Computed values

rev-vdW-DF2 predicts that the Ta(CH3)3Cl2* + AlCl2* → Ta(CH3)3Cl* + AlCl3* step on the (110) surface of Al3Ta with Al termination (remark: this method missed its lab check; an adsorbed state has a lower form, perhaps behind a barrier; the barrier may be too low, as DFT didn't follow the whole path; no saddle, as the path falls straight to the products) has a top of the proposed energy profile, referenced to the individually adsorbed reactants of 0.33 eV.
optB88-vdW//rev-vdW-DF2 gives the elementary reaction TaI2* + H* → TaI* + HI* on ε-TaN(10-11) with N termination (remark: the same calculation in rev-vdW-DF2 missed its lab check; no saddle, and the path may rise further) a top of the proposed energy profile, referenced to the individually adsorbed reactants of 2.94 eV.
r²SCAN+rVV10//rev-vdW-DF2 gives the reaction Ru(EtCp)(dmpd)* + O* → Ru(cyclo[C(CHCH3)CHCHCHCH])(dmpd)* + OH* on Ru(0001) precovered with 5.0 O per nm² (1.59 nm² cell, dmpd: 2,4-dimethylpentadienyl) (remark: the same calculation in rev-vdW-DF2 missed its lab check on clean surfaces' barriers; no saddle, and the path may rise further) a top of the proposed energy profile, referenced to the individually adsorbed reactants of 1.42 eV.
RPBE//rev-vdW-DF2 gives the reaction MoI2* + H* → MoI* + HI* on the Mo(321) surface (remark: no saddle, and the path may rise further; the top lies below the separated reactants or products) a top of the proposed energy profile, referenced to the individually adsorbed reactants of 2.07 eV.
r²SCAN+rVV10//rev-vdW-DF2 gives the elementary step hfac* + CH3OH* → H(hfac)* + CH3O* over Rh(111) (Hhfac: hexafluoroacetylacetone (enol), hfac: hexafluoroacetylacetonate) (remark: the same calculation in rev-vdW-DF2 missed its lab check; a lower minimum lies just before the saddle; no saddle was found on the path; the slab's lower magnetic state isn't used) a top of the proposed energy profile, referenced to the individually adsorbed reactants of 0.11 eV.
optB88-vdW//rev-vdW-DF2 gives the reaction ScBr2* + H* → ScBr* + HBr* on Al/Sc-terminated Al3Sc(111) (remark: the same calculation in rev-vdW-DF2 missed its lab check; no saddle was found on the path) a top of the proposed energy profile, referenced to the individually adsorbed reactants of 2.93 eV.
rev-vdW-DF2 gives CoCl* + H* → Co* + HCl* over the Al/Co-terminated CoAl (110) surface (remark: this method missed its lab check; the program warned about an electronic state; no saddle was found on the path; the top lies below the separated reactants or products) a top of the proposed energy profile, referenced to the individually adsorbed reactants of 1.93 eV.
rev-vdW-DF2 predicts that the reaction iPr-amd* + HI* → HiPr-amd* + I* on Cu(111) (HiPr-amd: N,N'-diisopropylacetamidine, iPr-amd: N,N'-diisopropylacetamidinate) (remark: this method missed its lab check; probably too high; no saddle, as the path falls straight to the products; the top lies below the separated reactants or products) has a top of the proposed energy profile, referenced to the individually adsorbed reactants of -0.01 eV.
optB88-vdW//rev-vdW-DF2 gives NH3* + O* -> NH2* + OH* on N/Ti-terminated TiN (100) (remark: the same calculation in rev-vdW-DF2 missed its lab check; a lower minimum lies just before the saddle; no saddle was found on the path; the top lies below the separated reactants or products) a top of the proposed energy profile, referenced to the individually adsorbed reactants of 0.09 eV.
rev-vdW-DF2 predicts that the surface reaction Al(CH3CH(CH2)CH3)2(ads) + RhCl(PF3)2(ads) → Al(CH3CH(CH2)CH3)2Cl(ads) + Rh(PF3)2(ads) on Al/Rh-terminated RhAl(110) (remark: this method missed its lab check; no saddle, as the path falls straight to the products) has a top of the proposed energy profile, referenced to the individually adsorbed reactants of 0.11 eV.
RPBE//rev-vdW-DF2 predicts that the surface reaction CoCl* + H* = Co* + HCl* on the (0001) facet of Co (remark: probably too high; no saddle, and the path may rise further; the top lies below the separated reactants or products) has a top of the proposed energy profile, referenced to the individually adsorbed reactants of 1.77 eV.